Computed values

At the DFT-PBEsol level, a neutral Hg-on-Mn antisite defect (Hg<sub>Mn</sub>) in HgMnO<sub>3</sub> (mercury manganese oxide) in R-3 (40-atom cell, from the pure elements) (remark: doubtful) shows an E<sub>f</sub> of 6.05 eV.
At the rVV10 level, a neutral Hf vacancy (V<sub>Hf</sub>) in Hf<sub>3</sub>S<sub>5</sub>Te in P31m (54-atom cell, from the pure elements) (remark: doubtful: the cell, or its vacuum, may be too small for this result) shows an E<sub>f</sub> of 6.22 eV.
At the vdW-DF3-opt1 level, a neutral Cu vacancy (V<sub>Cu</sub>) (16-fold site) in Cu-Sn compound Cu<sub>5</sub>Sn in F-43m (24-atom cell, Cu-rich) (remark: doubtful: it includes the strain energy of another functional's geometry) shows an E<sub>f</sub> of 0.46 eV.
At the DFT (LDA) level, a neutral As vacancy (V<sub>As</sub>) (site 2 of 6) in GaAlAs<sub>2</sub> (gallium aluminum arsenide) in P3m1 (36-atom cell, from the pure elements) (remark: doubtful: it includes the strain energy of another functional's geometry) shows an E<sub>f</sub> of 3.42 eV.
At the DFT-PBEsol level, neutral H in an interstitial position (H<sub>i</sub>) in Mg-Zr-Ti compound MgZr<sub>2</sub>Ti in P4/mmm (36-atom cell, from the pure elements) shows an E<sub>f</sub> of -0.85 eV.
According to DFT-HSE06, a neutral Zn vacancy (V<sub>Zn</sub>) in Ba-Ca-Zn-In compound BaCaZnIn in F-43m (32-atom cell, from the pure elements) (remark: doubtful: it includes the strain energy of another functional's geometry) has an E<sub>f</sub> of 0.51 eV.
According to DFT-HSE06, a neutral S vacancy (next to 4 Cd) in MgCd3S2Se2 in Amm2 (32-atom cell, from the pure elements) has an E<sub>f</sub> of 2.93 eV.
According to DFT-HSE06, a neutral Sb-on-Ni antisite defect (Sb<sub>Ni</sub>) (site 4 of 4) in Ni<sub>9</sub>SbSi<sub>2</sub> in P4/mmm (48-atom cell, from the pure elements) (remark: doubtful: it includes the strain energy of another functional's geometry) has an E<sub>f</sub> of 2.27 eV.